DFT results

Calculations on a T-phase (P42/nmc) HfO2 (112) film with 8 layers of metal ions and vacuum on both sides ((a, b, c) = (3.6, 3.6, 5.2) Å for indexing, 2:1 F-for-O exchange on both faces, 3 O replaced per face per 36 Å² cell) with one-shot HSE06 on r²SCAN+rVV10 orbitals and geometries (remark: not checked against measurements; it may have no barrier to the lower form; only metastable) yield a surface energy (mean of both faces, relative to the crystal and free HF and H2O at 0 K) of -0.96 J/m2 and an energy relative to the bulk monoclinic (P21/c) phase and free HF and H2O at 0 K of -116.4 meV per cation. Calculations on hexagonal Co (2-1-10) in P63/mmc, hexagonal (unreconstructed stepped surface, (10-10) terraces with closely spaced top two planes, PBEsol minimum-energy edge termination with 7-fold coordinated Co as its least coordinated atom) with r²SCAN+rVV10 on rescaled PBEsol geometries (remark: not checked against measurements) yield a surface energy of 2.79 J/m2. Experiment gives Co (Fm-3m) a mean surface energy of 2.282 J/m² (high temperature, near melting point). With one-shot HSE06 on r²SCAN+rVV10 orbitals and geometries, we obtain for an isolated slab with 8 metal-atom layers built from bulk ferroelectric Pca21 Hf0.5Zr0.5O2 in the (011) orientation (c as the polar axis, Hf layers alternating with Zr layers, 37 Å² surface cell with 4 H2O added to each side and 1 H⁺ removed from the positive side and placed on the negative side) (remark: not checked against measurements) a surface energy (mean of both faces, relative to the crystal and free H2O at 0 K) of -0.28 J/m2 and an energy relative to the bulk monoclinic (P21/c) phase and free H2O at 0 K of -17.2 meV per cation. Calculations on a vacuum-separated ZrO2 (211) slab containing 5 cation planes and constructed from the antipolar orthorhombic structure (space group Pbca) (indexing cell 10.1 Å × 5.3 Å × 5.1 Å, O-to-NH substitution density of 4 per 91 Å² per side) with one-shot HSE06 on r²SCAN+rVV10 orbitals and geometries (remark: not checked against measurements) yield a surface energy (mean of both faces, relative to the crystal and free NH3 and H2O at 0 K) of 1.86 J/m2, an energy relative to the bulk monoclinic (P21/c) phase and free NH3 and H2O at 0 K of 583.8 meV per cation, an energy of the crystal that it was cut from relative to the bulk monoclinic (P21/c) phase of 54.5 meV per cation and an energy change from the bare film (per O replaced by NH, taking up NH3 and giving off H2O, negative if favorable) of 1.017 eV.